Calculated properties

PBEsol on r2SCAN+rVV10 geometries predicts that a free-standing (111) film of 5 cation layers cut from non-polar orthorhombic (Pbcn) HfO2 (indexed on a 4.9 × 5.7 × 5.2 Å cell, with 4 H2O taken up on each face per 48 Å² cell) (remark: not checked against measurements) has a total energy referenced to the bulk monoclinic (P21/c) crystal and isolated H₂O molecules at T = 0 K of 7.6 meV per cation and a ΔE_bulk of the parent phase relative to the m-phase (P21/c) of 133.1 meV per cation.

one-shot HSE06 on r2SCAN+rVV10 orbitals and geometries gives a Pca2_1 Hf₀.₅Zr₀.₅O₂ (110) slab in vacuum (8 cation layers) (polar axis c, Hf and Zr in alternate planes, with 5 H2O taken up on each face per 37 Å² cell) (remark: not checked against measurements) a total energy referenced to the bulk monoclinic (P21/c) crystal and isolated H₂O molecules at T = 0 K of -132.2 meV per cation and a ΔE_bulk of the parent phase relative to the m-phase (P21/c) of 66.7 meV per cation.